Relaxed structures from a DFT study of interstitial O near the interface of orthorhombic Hf0.5Zr0.5O2(100) on amorphous SiO2

They can include metastable forms and reference structures, such as a clean host or a free molecule. Learned potentials proposed many of the starting structures, and made any amorphous part.

A periodic cell (Hf50O349Si74Zr50), relaxed in HSE06:
523
Lattice="11.3553 11.343 0 -11.2586 11.343 0 0 0 25.8547" pbc="T T T"
O -1.625 7.979 0.027
O -2.656 17.213 0.035
O -1.602 19.306 0.034
O -0.063 21.59 0.033
O -0.108 10.244 0.064
O 2.887 6.002 0.166
O 4.957 7.638 0.242
O -4.522 12.387 0.172
O 6.775 12.411 0.179
O 2.861 17.333 0.23
O 0.348 6.784 0.318
O -6.393 7.657 0.288
O -4.064 8.83 0.259
O 7.261 8.844 0.287
O -1.961 13.218 0.307
O 9.344 13.219 0.255
O 0.343 18.092 0.346
O -8.868 10.925 0.396
O 2.45 10.92 0.371
O -6.365 15.469 0.417
O 4.914 15.465 0.425
Zr 2.458 13.176 0.937
Zr -2.195 4.121 0.955
Hf 1.094 4.981 0.967
Zr -8.857 13.176 0.964
Zr -2.171 15.435 0.993
Hf 1.101 16.283 0.973
Hf -7.769 9.305 1.111
Hf 3.556 9.291 1.062
Zr -0.017 8.585 1.214
Zr 0.025 19.932 1.19
Zr 4.646 5.833 1.309
Zr -4.477 10.678 1.291
Zr 6.83 10.696 1.283
Zr 4.679 17.175 1.311
Hf -3.089 7.389 1.407
Hf 10.498 11.946 1.435
Hf -5.358 14.112 1.372
Hf 5.954 14.124 1.379
Hf -3.044 18.736 1.44
Hf -0.799 11.938 1.451
O -0.4 3.703 1.844
O -2.521 10.734 1.756
O 8.785 10.745 1.751
O -7.027 12.948 1.79
O 4.282 12.943 1.771
O -4.729 6.19 1.872
O 1.859 8.453 1.887
O -0.371 15.021 1.873
O -4.681 17.548 1.904
O 1.881 19.786 1.912
O -5.988 10.084 2.423
O 5.326 10.083 2.411
O 7.741 14.664 2.439
O 2.062 14.756 2.433
O 0.924 1.087 2.462
O 2.01 3.402 2.455
O 0.985 12.431 2.463
O -3.585 14.655 2.452
O -2.425 5.609 2.588
O -1.409 7.925 2.568
O -2.382 16.944 2.62
O -1.343 19.264 2.574
O 3.196 5.581 2.659
O -7.177 7.934 2.699
O 4.154 7.915 2.664
O -0.28 10.226 2.696
O 3.291 16.933 2.711
O -0.233 21.572 2.685
O -4.791 12.359 2.752
O 6.515 12.368 2.752
O 0.702 6.151 2.93
O -3.826 8.684 2.962
O 7.495 8.685 2.986
O -8.295 10.731 3.025
O 3.016 10.731 3.025
O -5.972 15.384 3.007
O 5.349 15.366 3.018
O 0.76 17.457 2.953
O -1.519 1.627 3.1
O -1.468 12.954 3.122
Zr 0.254 2.844 3.619
Zr 2.424 7.326 3.619
Zr -6.667 11.845 3.623
Zr 4.633 11.844 3.611
Zr 0.311 14.185 3.631
Zr 2.458 18.658 3.639
Zr -4.249 5.112 3.658
Zr -2.042 9.691 3.728
Zr 9.274 9.691 3.731
Zr -4.207 16.455 3.674
Hf 3.428 4.076 4.023
Hf -1.002 6.299 4.02
Hf -5.658 8.588 3.977
Hf 5.651 8.592 3.969
Hf -10.055 10.879 3.985
Hf 1.257 10.879 3.983
Hf -3.311 13.148 4.033
Hf 7.997 13.156 4.027
Hf 3.484 15.417 4.039
Hf -0.95 17.635 4.031
O -0.954 4.246 4.523
O -5.465 6.534 4.481
O 5.839 6.538 4.486
O 1.259 8.796 4.497
O -3.205 11.098 4.532
O 8.114 11.104 4.531
O -7.743 13.331 4.468
O 3.563 13.328 4.465
O -0.904 15.582 4.538
O 1.31 20.143 4.518
O 0.518 1.281 5.03
O -6.237 10.344 5.037
O 5.075 10.349 5.03
O 0.568 12.623 5.035
O 2.764 5.817 5.118
O -1.727 8.093 5.056
O -3.953 14.9 5.071
O 7.357 14.905 5.066
O 2.808 17.158 5.147
O -1.678 19.438 5.064
O 1.69 3.547 5.237
O -2.823 5.824 5.223
O 1.742 14.888 5.239
O -2.775 17.165 5.234
O -7.344 8.075 5.288
O 3.958 8.081 5.259
O -0.584 10.377 5.266
O -5.057 12.635 5.348
O -0.532 21.722 5.274
O 6.262 12.638 5.351
O 0.199 6.534 5.707
O -4.328 8.826 5.67
O 6.974 8.827 5.673
O -8.819 11.094 5.71
O 2.489 11.093 5.705
O -6.56 15.608 5.71
O 4.748 15.608 5.718
O 0.249 17.882 5.719
O -2.078 13.37 5.756
O 9.236 13.375 5.751
Zr -2.188 4.084 6.3
Zr 4.588 6.346 6.281
Zr 0.089 8.631 6.265
Zr -4.444 10.887 6.293
Zr 6.869 10.889 6.289
Zr -8.939 13.141 6.287
Zr 2.372 13.14 6.288
Zr -2.141 15.424 6.306
Zr 4.634 17.688 6.296
Zr 0.136 19.976 6.278
Hf -3.175 7.43 6.591
Hf -7.648 9.683 6.621
Hf 3.664 9.684 6.607
Hf -0.884 11.978 6.607
Hf 10.424 11.982 6.613
Hf -3.127 18.774 6.594
Hf 1.373 5.138 6.654
Hf -5.394 14.226 6.669
Hf 5.922 14.226 6.671
Hf 1.425 16.483 6.668
O -4.869 6.248 7.116
O 1.942 8.566 7.112
O -4.82 17.587 7.111
O 1.981 19.92 7.141
O -0.354 3.997 7.174
O -2.62 10.851 7.174
O 8.688 10.854 7.18
O -7.119 13.102 7.196
O 4.195 13.103 7.19
O -0.304 15.341 7.177
O 0.837 1.142 7.597
O -1.401 7.963 7.633
O 0.886 12.487 7.596
O -1.353 19.309 7.643
O 3.158 5.667 7.683
O -5.891 10.245 7.659
O 5.42 10.248 7.659
O -3.623 14.787 7.722
O 7.69 14.788 7.723
O 3.21 17.013 7.706
O -2.523 5.7 7.844
O -0.257 10.225 7.805
O -2.472 17.043 7.845
O -0.214 21.572 7.828
O 1.994 3.407 7.944
O -7.024 7.995 7.88
O 4.292 7.989 7.851
O 2.046 14.751 7.94
O -4.731 12.516 7.986
O 6.578 12.519 7.991
O 0.774 6.287 8.326
O -3.772 8.584 8.316
O 7.539 8.588 8.315
O 3.084 10.845 8.348
O 0.824 17.631 8.341
O -1.52 1.775 8.418
O -8.225 10.839 8.373
O -1.472 13.12 8.412
O -6.001 15.319 8.418
O 5.311 15.323 8.42
Zr -4.351 5.235 8.918
Zr 2.525 7.435 8.859
Zr -2.068 9.747 8.873
Zr 9.237 9.751 8.885
Zr 0.234 14.247 8.948
Zr -4.3 16.573 8.91
Zr 2.566 18.791 8.889
Zr 0.189 2.896 8.952
Zr -6.501 11.99 8.968
Zr 4.801 11.995 8.963
Hf -10.074 10.841 9.149
Hf 1.234 10.856 9.122
Hf -1.078 6.427 9.173
Hf -1.032 17.778 9.18
Hf 3.439 4.044 9.349
Hf -5.581 8.72 9.293
Hf 5.722 8.723 9.279
Hf -3.312 13.285 9.349
Hf 3.488 15.405 9.349
Hf 7.995 13.289 9.352
O 1.253 8.798 9.61
O -5.582 6.629 9.686
O 5.732 6.63 9.673
O 1.283 20.134 9.656
O -0.971 4.37 9.83
O -0.922 15.72 9.828
O -2.983 11.297 9.959
O 8.322 11.301 9.969
O -7.703 13.325 9.998
O 3.598 13.335 9.98
O 0.651 1.234 10.109
O 0.682 12.581 10.107
O 2.757 5.839 10.245
O -1.668 8.169 10.216
O -1.633 19.518 10.227
O -0.568 10.393 10.32
O -6.108 10.484 10.251
O 5.16 10.479 10.259
O 2.801 17.194 10.263
O -2.864 5.994 10.407
O -3.935 15.067 10.41
O 7.374 15.071 10.414
O -2.821 17.334 10.396
O -0.525 21.739 10.363
O 3.921 8.209 10.505
O 1.631 3.558 10.639
O -7.388 8.222 10.552
O -5.037 12.813 10.637
O 6.261 12.816 10.63
O 1.674 14.908 10.624
O -4.238 8.983 10.932
O 7.05 8.989 10.923
O 0.055 6.571 10.989
O -6.571 15.666 11.043
O 4.734 15.677 11.045
O 0.08 17.921 11.009
O -2.124 2.239 11.142
O -9.019 10.871 11.116
O 2.295 10.884 11.075
O -2.071 13.579 11.129
Zr 4.484 6.42 11.426
Zr 0.19 8.684 11.389
Zr 0.2 20.03 11.445
Zr -2.244 4.303 11.499
Zr -9.065 12.914 11.519
Zr 2.238 12.924 11.502
Zr -2.199 15.643 11.493
Zr 4.534 17.774 11.452
Hf -1.226 11.783 11.628
Zr -4.523 10.983 11.683
Zr 6.771 10.994 11.675
Hf 10.059 11.781 11.663
Hf -3.019 7.594 11.838
Hf -3.002 18.927 11.821
Hf 1.261 5.287 11.858
Hf 1.301 16.632 11.855
O -4.888 6.439 12.145
O 6.413 6.407 12.135
Hf -5.336 14.407 12.111
Hf 5.969 14.415 12.11
O 1.881 8.275 12.236
Hf 3.415 9.54 12.223
Hf -7.93 9.534 12.312
O 1.89 19.617 12.286
O -0.422 4.025 12.532
O -0.384 15.363 12.523
O 0.287 1.513 12.608
O -2.789 11.136 12.567
O 8.479 11.157 12.591
O 0.338 12.86 12.604
O 3.048 5.829 12.822
O 3.075 17.197 12.833
O -1.326 8.211 12.858
O -0.223 10.355 12.856
O 3.549 12.378 12.929
O -1.351 19.56 12.874
O -0.276 21.703 12.94
O -2.5 5.843 12.995
O -7.764 12.355 12.958
O -2.463 17.179 12.984
O 4.649 7.782 13.128
O -6.112 10.421 13.076
O 5.205 10.431 13.055
O -5.143 12.632 13.139
O 6.153 12.647 13.14
O -6.658 7.788 13.175
O -3.794 15.189 13.22
O 7.512 15.202 13.22
O 1.901 3.299 13.295
O 1.948 14.662 13.262
Si 0.289 2.893 13.427
Si 0.339 14.242 13.419
Si 6.129 7.278 13.541
O -3.967 8.338 13.521
O 7.311 8.324 13.508
Si -5.163 7.303 13.558
O -6.717 14.771 13.573
O 4.591 14.801 13.564
O 0.85 5.905 13.772
Si -6.441 11.874 13.777
Si 4.854 11.876 13.761
O 0.868 17.228 13.769
Si -0.821 9.32 13.949
Si -0.91 20.653 14.013
Si -3.484 5.202 14.139
O 2.813 9.906 14.099
Si -3.439 16.537 14.132
O -8.583 9.892 14.173
Si 2.332 6.16 14.312
Si 2.341 17.502 14.321
Si 3.181 3.529 14.396
Si 3.222 14.889 14.371
O -4.801 6.081 14.601
O -4.764 17.408 14.592
O 0.445 8.784 14.78
O 0.367 20.097 14.811
O -0.289 2.682 14.872
O -0.21 14.034 14.876
Si 2.018 8.988 15.135
O 9.219 9.625 15.126
O -1.928 9.688 15.055
O 2.923 4.917 15.172
O 2.636 7.484 15.164
O 2.953 16.262 15.17
O 2.593 18.819 15.194
Si 1.935 20.306 15.174
O -6.488 12.03 15.4
O 4.802 12.031 15.387
O 2.901 13.715 15.442
O -2.628 5.015 15.493
O -8.384 13.718 15.495
O -2.573 16.361 15.479
O 0.322 0.326 16.037
O 0.524 11.696 16.003
Si -0.3 1.795 16.222
Si -0.162 13.132 16.216
O -1.78 7.393 16.343
Si 4.135 13.188 16.336
Si -7.141 13.176 16.371
O -1.738 18.716 16.443
Si -1.826 8.995 16.517
O -6.191 14.496 16.539
O 5.079 14.513 16.498
O 2.01 9.659 16.633
O -1.706 12.888 16.63
O 9.5 12.963 16.622
Si -2.038 20.304 16.619
Si -1.952 5.833 16.726
Si -1.858 17.133 16.721
O 1.838 20.926 16.686
O -0.467 16.371 17.043
O -0.581 5.071 17.125
Si 0.748 10.539 17.136
Si 0.599 21.845 17.169
O 0.47 2.674 17.336
O -0.547 9.578 17.296
O 0.601 14.018 17.329
O -3.747 14.414 17.287
O 7.498 14.499 17.32
O 7.791 9.158 17.406
O -4.405 9.297 17.398
O -0.804 21.032 17.397
O -2.995 9.569 17.526
Si -5.202 14.915 17.745
Si 6.023 14.979 17.722
O 3.693 12.757 17.838
O -7.552 12.723 17.878
Si -2.56 13.503 17.855
Si 8.673 13.567 17.868
O -2.795 5.773 18.086
Si -0.199 15.181 18.122
O -5.156 16.49 18.147
O 6.044 16.558 18.098
O -2.63 16.931 18.109
Si -0.292 3.846 18.154
O 0.899 11.328 18.547
O -10.414 11.274 18.552
O -1.656 3.154 18.72
O -3.226 12.325 18.71
O 8.014 12.356 18.696
O -1.537 14.446 18.695
Si 7.108 8.931 18.888
Si -4.113 5.916 18.972
Si -4.684 8.989 19.017
O -5.673 14.078 19.043
O 5.534 14.153 19.018
Si -3.927 17.16 19.003
O 5.506 9.108 19.214
O 7.307 7.391 19.281
O -4.257 7.472 19.315
Si -6.979 13.178 19.344
Si 4.244 13.23 19.306
O 0.616 4.321 19.372
O -6.264 9.043 19.361
O 0.652 15.713 19.354
O 1.296 6.872 19.698
O 1.134 18.292 19.787
O 7.884 9.963 19.863
O -3.887 10.054 19.938
O -1.372 10.953 19.917
Si -2.917 11.348 19.95
Si 0.22 10.876 19.954
Si 8.449 11.468 19.971
O 10.038 11.504 20.048
Si 0.286 22.344 20.003
O 0.605 9.337 20.061
O 4.715 11.926 20.109
O -6.533 11.875 20.169
O 0.308 20.753 20.168
O 3.262 14.037 20.331
O -3.951 5.13 20.371
Si 1.156 5.417 20.391
O 3.121 8.682 20.403
O -7.948 14.004 20.362
O -3.803 16.419 20.425
Si 1.129 16.798 20.412
Si 1.585 8.204 20.575
Si 4.716 8.817 20.624
O -8.534 8.803 20.672
Si 1.297 19.622 20.697
Si -6.934 8.801 20.818
O 2.624 5.067 20.923
O 2.628 16.486 20.885
O -10.288 11.765 21.173
O 0.759 11.752 21.191
O -6.18 15.684 21.238
O 5.046 15.705 21.212
O -3.161 12.198 21.291
O 7.897 12.171 21.29
Si 3.565 3.881 21.431
O 5.249 7.487 21.379
Si 3.528 15.264 21.392
O -6.38 7.44 21.484
O 0.19 5.522 21.689
O 5.019 9.993 21.701
Si 4.64 11.553 21.685
Si -4.67 15.943 21.699
Si 6.558 15.979 21.651
O 0.198 16.793 21.738
O -6.454 9.95 21.849
Si -6.6 11.544 21.757
O 1.098 7.931 22.1
O 3.161 11.77 22.234
O -4.016 14.574 22.229
O 7.22 14.613 22.178
O 0.79 19.305 22.192
O -8.004 11.954 22.378
Si -3.965 12.979 22.42
Si 7.178 13.026 22.418
Si 1.601 11.976 22.541
O -5.448 12.353 22.541
O 5.661 12.474 22.541
Si -9.588 12.035 22.585
O -4.869 5.773 22.805
Si 0.471 6.625 22.847
O -4.747 17.095 22.839
Si 5.496 7.017 22.91
Si 0.378 17.912 22.9
O 3.337 3.64 23.023
Si -5.938 6.978 22.969
O 3.286 14.996 22.976
O 1.318 2.151 23.193
O 1.328 13.446 23.158
O 4.114 6.678 23.66
O -0.887 6.78 23.701
O -10.034 10.925 23.688
O 1.2 10.894 23.689
O -0.984 17.993 23.737
O -5.206 8.183 23.788
O 6.203 8.204 23.778
O -3.148 12.75 23.802
O 8.036 12.785 23.773
O 4.109 17.92 23.804
O 1.636 6.215 23.869
O 1.604 17.592 23.885
Si 2.468 2.85 24.145
Si 2.46 14.171 24.107
Si 2.852 6.939 24.674
Si 2.812 18.269 24.739
O 3.29 13.067 24.927
O -7.992 13.075 24.977
O 2.69 8.467 25.169
O 2.676 19.804 25.211
Si -1.112 6.445 25.287
Si -5.463 8.668 25.289
Si 5.892 8.668 25.275
Si -10.163 11.091 25.274
Si 1.134 11.084 25.274
Si -3.333 13.233 25.303
Si 7.95 13.258 25.287
Si -1.124 17.744 25.335
O 1.858 3.583 25.512
O -0.623 4.803 25.547
O 1.869 14.911 25.48
O 5.218 10.093 25.647
O -0.618 16.105 25.579
O -6.118 10.096 25.67
O -3.829 14.728 25.672
O 7.473 14.755 25.672
O 0.579 1.209 25.797
O -2.662 5.892 25.83
O 0.626 12.546 25.8
